DFT results

Formula; Symmetry; System; Theory; Remark; Result
HfVI6; C2/m; -0.75% biaxial strain in the (0001) plane; HSEsol; -; total magnetic moment per atom 0.0 μB per atom
In4SOTe4; Imm2; -; MACE-MPA-0+D3(BJ) (machine-learned potential); -; highest zone-center phonon frequency of the computed cell 593.6 cm⁻¹
InPt5; P-62m; +1.6% (0001) biaxial strain, out-of-plane dimension fixed; HSE06; without LO-TO splitting; highest optical phonon frequency at Γ 162 cm⁻¹
Zn3BeO4; I-42m; under 2.5 GPa; HSE06; -; atomic volume 10 A^3/atom
SnHgAg2S3Se; Cm; -; vdW-DF3-opt1; -; atomic volume 25 A^3/atom
MgCa3O4; Cmmm; -; rigid-ion Morse (force field); -; atomic volume 13 A^3/atom
GaKSSe; R3m; -; r²SCAN+D3(BJ); -; lowest ω_opt(Γ) (< 0 if imaginary) 42.81 cm⁻¹
Al2Nb3; P4/mbm; -; AM05; -; density of states N(E) averaged over approximately E_F ± 0.2 eV 0.398 states/eV per atom